a free-standing (011) film of 8 cation layers cut from polar orthorhombic (Pca21) Hf0.5Zr0.5O2 (polar axis c, Hf and Zr in alternate planes, with 3 HF taken up on each face per 37 Å² cell) was studied in r2SCAN+rVV10 (remark: not checked against measurements), where its effective coordination number (ECoN) of cation layer 1 from the positive polar face equals 6.2, its effective coordination number (ECoN) of cation layer 2 from the positive polar face equals 6.8, its effective coordination number (ECoN) of cation layer 3 from the positive polar face equals 6.5, its effective coordination number (ECoN) of cation layer 4 from the positive polar face equals 6.5, its effective coordination number (ECoN) of cation layer 5 from the positive polar face equals 6.4 and its effective coordination number (ECoN) of cation layer 6 from the positive polar face equals 6.6.
Within r2SCAN+rVV10, a free-standing (111) slab of monoclinic (P21/c) HfO₂ with 2 cation layers (bare) (remark: not checked against measurements) is found to have a cation layer 1 effective coordination number (layers numbered from the surface, mean of top and bottom) of 5.5.
Within r2SCAN+rVV10, a free-standing (011) film of 12 cation layers cut from polar orthorhombic (Pca21) ZrO2 (polar axis c, with 1 × (OH⁻ added on the positive face and H⁺ added on the negative face) per 38 Å² cell) (remark: not checked against measurements) is found to have an effective coordination number (ECoN) of cation layer 1 from the positive polar face of 5.6, an effective coordination number (ECoN) of cation layer 2 from the positive polar face of 6.5, an effective coordination number (ECoN) of cation layer 3 from the positive polar face of 6.8, an effective coordination number (ECoN) of cation layer 4 from the positive polar face of 6.7, an effective coordination number (ECoN) of cation layer 5 from the positive polar face of 6.7 and an effective coordination number (ECoN) of cation layer 6 from the positive polar face of 6.7.
an unsupported (101̄0) slab of corundum-type α-Ga₂O₃ (space group R3̄c) containing 6 cation layers (indexed on a 5.0 × 5.0 × 13.4 Å cell, bare) was studied in r2SCAN+rVV10 (remark: not checked against measurements), where its cation layer 1 effective coordination number (layers numbered from the surface, mean of top and bottom) equals 3.8, its cation layer 2 effective coordination number (layers numbered from the surface, mean of top and bottom) equals 5.4 and its cation layer 3 effective coordination number (layers numbered from the surface, mean of top and bottom) equals 5.3.
a free-standing (11-20) film of 2 cation layers cut from α (corundum, R-3c) Al2O3 (indexed on a 4.8 × 4.8 × 13.0 Å cell, bare) was studied in r2SCAN+rVV10 (remark: not checked against measurements; it may have no barrier to the lower form; only metastable), where its cation layer 1 effective coordination number (layers numbered from the surface, mean of top and bottom) equals 4.6.
Within r2SCAN+rVV10, a free-standing fluorite-type CeO₂ (Fm-3m) nanosheet with (100) faces and 6 cation layers (with 1 H2O taken up on each face per 29 Å² cell) (remark: not checked against measurements) is found to have a cation layer 1 effective coordination number (layers numbered from the surface, mean of top and bottom) of 6.5, a cation layer 2 effective coordination number (layers numbered from the surface, mean of top and bottom) of 7.8 and a cation layer 3 effective coordination number (layers numbered from the surface, mean of top and bottom) of 8.0.
a free-standing (101) film of 4 cation layers cut from rutile (P42/mnm) TiO2 (bare) was studied in r2SCAN+rVV10 (remark: not checked against measurements), where its cation layer 1 effective coordination number (layers numbered from the surface, mean of top and bottom) equals 4.3 and its cation layer 2 effective coordination number (layers numbered from the surface, mean of top and bottom) equals 5.7.
Within r2SCAN+rVV10, a (101̄0) slab in vacuum with 6 cation layers cleaved from bulk wurtzite ZnO (space group P6_3mc) (at -2% biaxial strain, bare) (remark: not checked against measurements) is found to have a cation layer 1 effective coordination number (layers numbered from the surface, mean of top and bottom) of 3.4, a cation layer 2 effective coordination number (layers numbered from the surface, mean of top and bottom) of 4.0 and a cation layer 3 effective coordination number (layers numbered from the surface, mean of top and bottom) of 4.0.